compound  symmetry  case  functional  remark  result
In₃GaSe₂S₂  Cm  -  HLE16  -  mean electronic relative permittivity 7.343; long-wavelength refractive index (mean over directions) 2.710
K2PbSnAs2  P3m1  -  LDA  -  computed band gap 0.36 eV
Sr₂ZnO₂Br₂  C2/m  +1% biaxial strain in the (100) plane, other dimensions held  HSE06+BSE  -  refractive index at 589 nm with excitons 2.048
HgZnSe₂  Cm  at 1 GPa  HSE06  -  computed band gap 0.97 eV
lithium aluminum disulfide (LiAlS₂)  P3̄m1  -  PET-MAD-S 1.6 (machine-learned potential)  -  elastic constant C44 27.00 GPa; Poisson's ratio (Hill average) 0.233; longitudinal speed of sound in a polycrystal 6.969 km/s; transverse speed of sound in a polycrystal 4.113 km/s; elastic Debye temperature 539.2 K
Cd4ZnSTe4  R3m  -0.5% biaxial strain in the (11-20) plane  r2SCAN  -  energy relative to the unstrained cell 0.372 meV/atom; mean in-plane stress, positive in tension -0.375 GPa
Mo₂RhAl  Pmmm  -  PET-MAD-S 1.6 (machine-learned potential)  -  lowest optical phonon at the zone centre (negative if imaginary) 89.35 cm⁻¹
YIn₅Bi₂O₁₄  C2/m  -  PBEsol  -  volume 12.9 Å³/atom
CoIr₃Sb₄Te₄  R3  -2.4% biaxial strain in the (0001) plane  PBEsol  -  energy relative to the unstrained cell 20.65 meV/atom; mean in-plane stress, positive in tension -6.765 GPa
SrLa₂Au  P4mm  -  PBEsol  without LO-TO splitting  highest zone-center phonon frequency 113 cm-1
ScInAl₂N₄  C2/m  -  GW (G₀W₀@r²SCAN)  -  computed band gap 3.34 eV
HfMoCu  P4/nmm  -  r2SCAN  -  lowest optical phonon at the zone centre (negative if imaginary) 73.87 cm⁻¹
MgHfCu₄Zn₂  P4/mmm  -  MACE-MPA-0 (machine-learned potential)  -  bulk modulus 102 GPa
Cd₄SrO₅  I4/m  -  WC  -  formation energy -1.64 eV/atom
RbZn₂BO₃Cl₂  R32  -  r2SCAN  -  static dielectric constant 4.7
NbMnFe  Imma  -  optB88-vdW  doubtful: it includes the strain energy of another functional's geometry  formation energy -0.18 eV/atom